Simulation summary

## aqueous cleavage of the Hf-O bond of Hf(OH)3-OZr(OH)3 (a cluster model of doped or mixed HfO2) by acid hydrolysis with H3O⁺, 3 further explicit waters, etchant at 1 mol/L, hydrolysis
ωB97M-V/SMD//B3LYP-D4 results
remark: this method missed its lab check; a lower path may exist; the metal has fewer neighbors than in many solids, so may react far more easily than its film; the metal may hold too few waters; ωB97M-V's barriers on metals are below measured ones; forms with a further bridge, which can be much lower, were left out
gas-phase electronic contribution to the activation free energy at 25 °C: 49.6 kJ/mol
implicit-solvent correction to the activation free energy at 25 °C: 10.6 kJ/mol
ZPE part of the Gibbs barrier (25 °C): 1.2 kJ/mol
ΔH‡_thermal (25 °C, excl. ZPE): -5.8 kJ/mol
entropic contribution (−TΔS‡) to the Gibbs free energy of activation at 25 °C: 12.1 kJ/mol

## reaction of the F⁻ anion with WO₂(OH)–OWO₂OH (model compound for WO₃) that cleaves the W–O linkage in water, 4 further explicit waters, etchant at 1 mol/L, a path on which the metal first binds the new group
ωB97M-V/SMD//B3LYP-D4 results
remark: this method missed its lab check; the metal has fewer neighbors than in many solids, so may react far more easily than its film; the metal may hold too few waters; ωB97M-V's barriers on metals are below measured ones; forms with a further bridge, which can be much lower, were left out
gas-phase electronic contribution to the activation free energy at 25 °C: 35.0 kJ/mol
implicit-solvent correction to the activation free energy at 25 °C: 24.1 kJ/mol
ZPE part of the Gibbs barrier (25 °C): -12.6 kJ/mol
ΔH‡_thermal (25 °C, excl. ZPE): 0.7 kJ/mol
entropic contribution (−TΔS‡) to the Gibbs free energy of activation at 25 °C: -4.8 kJ/mol